Computed values

Crystal  Case  Method  Remark  Result
Pca2₁ ZrO₂ with 25% Sn on the cation sites  zero stress, single Zr₂₄Sn₈O₆₄ SQS, single domain, axis 1 ∥ long axis, axis 3 ∥ P (fluorite reference)  r2SCAN+rVV10  not checked against measurements  C44 82 GPa; C55 48 GPa; C66 104 GPa
amorphous InGaZnO4  O atom (bonded to 1 Ga and 2 Zn; 3.39 Å from the defect) at interstitial H (charge +1; as a hydroxyl; nearest metals Ga at 2.4 Å, Ga at 2.5 Å, Zn at 2.7 Å, Ga at 3.0 Å and Ga at 3.1 Å)  r²SCAN  not checked against measurements; a learned potential made the glass; without the cell's charged background, about 0.2 eV higher per unit of positive charge; with the core hole its sign may differ  O 1s XPS binding energy shift (initial-state approximation) referenced to the mean of all O sites in the defect-free film 0.38 eV; initial-state O 1s core-level binding energy shift relative to the same atom in the defect-free structure 0.01 eV
reaction cymene* → cyclo[C(C(CH3)2)CHCHC(CH3)CHCH]* + H* on Ru(0001)  cymene: p-cymene  rev-vdW-DF2  not checked against measurements  reaction energy at infinite separation of the adsorbed species -0.65 eV
α-quartz SiO₂  Ge-for-Si substitution (GeSi)  r2SCAN with HSE06 band edges  -  maximum stable charge state 0.00 e; minimum stable charge state -2 e
B2 ZnCu  -  RPBE//rev-vdW-DF2  not checked against measurements; has imaginary modes  ΔG_f(200 °C), harmonic approximation -0.088 eV/atom; ΔG_f(300 °C), harmonic approximation -0.088 eV/atom; ΔG_f(400 °C), harmonic approximation -0.089 eV/atom
C-type Y₂O₃  H–Al complex (Hᵢ–Al_Y), ground-state structure at each charge state q  r²SCAN  the pair may not be bound; not checked against measurements  relaxation volume in charge state -1 with the Fermi level at the valence band maximum -11.9 Å3; charge-state -1 relaxation volume, Fermi level pinned to the conduction band edge -16.3 Å3; lower bound over defect orientations of the formation energy change per unit tensile biaxial strain in the (001) plane, charge -1, Fermi level at VBM 86 meV/%; (dE_f/dε_∥)_max over orientations, (001) biaxial strain, tension positive, q = -1, E_F = E_VBM 126 meV/%; minimum ∂E_form/∂ε over orientations, uniaxial tension along [110] with lateral relaxation, charge state -1, Fermi level at E_v 23 meV/%; maximum strain derivative of the defect formation energy over orientations, uniaxial tension along [110], charge state -1, Fermi level at the VBM 79 meV/%
reaction SiCl* + H* → HCl* + Si* on Si-terminated hexagonal MoSi2(10-11)  -  r2SCAN+rVV10//rev-vdW-DF2  not checked against measurements  reaction energy at infinite separation of the adsorbed species 1.44 eV
a-InGaZnO (In:Ga:Zn = 1:3:6)  Zn atom (bonded to 4 O at 1.97 to 2.11 Å), melt-quench model no. 4, without defects  r2SCAN with semicore states  such values missed their lab check; a learned potential made the glass  QCC C_Q for Zn-67 45.0 MHz
wurtzite GaN with Zn on 12.5% of the cation sites and W on 4.17% of the cation sites  stress-free, one quasi-random Ga40Zn6W2N48 cell, single domain  PBEsol  not checked against measurements  C11 312 GPa; C12 125 GPa; C13 94 GPa; C33 328 GPa; C44 80 GPa
reaction Ni(tmeda)(C2H5)Cl* + H* → Ni(tmeda)Cl* + C2H6* on Al/Ni-terminated NiAl(110)  tmeda: tetramethylethylenediamine  harmonic transition-state theory on r2SCAN+rVV10//rev-vdW-DF2  the same calculation in rev-vdW-DF2 missed its lab check on barriers; further bonds break past the saddle  log10(k_f/s⁻¹) at 200 °C, per site at unit coverages 5.8; log10(k_f/s⁻¹) at 300 °C, per site at unit coverages 7.2; log10(k_f/s⁻¹) at 400 °C, per site at unit coverages 8.1; log₁₀(k_−1/s⁻¹), reverse step, per site with θ = 1 for each reacting adsorbate, T = 300 °C -5.8
Cu(111) (clean surface)  reaction [C6H5S]* + RuO4 → [C6H5S]ORuO3* at a full inhibitor layer of benzenethiol (bound by PhSH → C6H5S* + ½ H2; 5.4 per nm²), less one molecule per cell,, 1.48 nm² supercell, gas pressure 10 Pa  transition-state theory on rev-vdW-DF2//r2SCAN+rVV10  not checked against measurements; from a constrained structure, not a true saddle; the adsorbed precursor is ionized, so this holds only at about one per cell; the rate leaves out the wait in a deeper state, so may be far too fast; the top may be a constrained point on the way into the layer; with estimated vibrations  log10 of the first-order rate constant for reaction of the adsorbed species, in s⁻¹, at 250 °C 2.6
Cl in place of one Si atom 5.4 Å below the Si-terminated C49-TiSi2(021) surface  axes a < c < b  BEEF-vdW on rescaled rev-vdW-DF2 geometries  the same calculation in rev-vdW-DF2 missed its lab check on pure metals; the real surface would probably be partly covered by its own adatoms  energy to replace one silicon atom with chlorine, referred to gaseous HCl less half a molecule of H₂ and to solid silicon 2.94 eV